Calculated properties

Pb<sub>2</sub>SnSe<sub>3</sub> (#164) / RPBE / bulk modulus 44 GPa
nickel / PBE / bulk modulus 200 GPa [experiment: bulk modulus 190 GPa (fcc)]
ZrNb<sub>4</sub>VN<sub>6</sub> (#156) / PET-OMat-S (machine-learned potential) / bulk modulus 249 GPa
SnPbSSe (#160) / LDA / bulk modulus 61 GPa
LuH<sub>2</sub>Cl (#191) / PBEsol / bulk modulus 67 GPa
BaSrHfRuO<sub>6</sub> (#216) / MACE-MPA-0 (machine-learned potential) / bulk modulus 167 GPa
ThFe<sub>4</sub>Al<sub>8</sub> (#139) / PET-OMat-S (machine-learned potential) / bulk modulus 120 GPa
ordered Sn<sub>0.25</sub>Si<sub>0.75</sub> (#156), with the lattice vectors of GeSi<sub>3</sub> / PET-OMat-S (machine-learned potential) / bulk modulus 110 GPa
ordered Ga<sub>2</sub>Se<sub>1.5</sub>Te<sub>1.5</sub> (#5) / PET-OMAD-S (machine-learned potential) / bulk modulus 25 GPa
BaTiO<sub>2</sub>S (#123) / PBE+U / bulk modulus 111 GPa
YGaS<sub>3</sub> (#161), pressure: 0.5 GPa / PET-OMAD-S (machine-learned potential) / bulk modulus 67 GPa
GeNbCSn (#25) / MACE-MPA-0 (machine-learned potential) (remark: doubtful: it relaxed to a cell whose proportions differ from the given one's by over 8%) / bulk modulus 72 GPa